First-principles data

compound	case	method	remark	C 1s core-level binding energy (CLBE, from the surface's pre-adsorption vacuum level, aligned to one measured peak) [eV]
hydroxylated monoclinic HfO2 (001) facet with 7.6 μ-OH groups per nm²	C atom (in C4H12HfN2; bonded to 3 H and N; one of 4 alike) of the adsorbed product of the step O-H* + O-Hf(NMe2)3* → (O)2Hf(NMe2)2* + HNMe2 (earlier: Hf(NMe2)4 binds at O-H and loses NMe2 as HNMe2), surface coverage 0.95 nm⁻²	r2SCAN ΔSCF on r2SCAN+rVV10 geometries	its lab check passed, but had no case like this; the product may have lower forms	290.54
amorphous SiO2 with 4.1 OH per nm²	C atom (in a molecule with no bond to the surface; bonded to 3 H and C; one of 2 alike) of intact adsorbed HNEt2, coverage 0.69 per nm²	r2SCAN ΔSCF on r2SCAN+rVV10 geometries	its lab check passed, but had no case like this; one small patch, and a learned potential made the glass; the surface is metastable, as it has a lower form; at best metastable, as a reacted form is lower	290.08